First-principles data

Nb4W5 (I4/mmm), (100) surface, 9.6 Å film by HSE06 → work function Φ 3.8 eV
La$_{5}$Ga$_{2}$(1 0 0) (Ibam), 7.9 Å slab by PBEsol → work function Φ 3.6 eV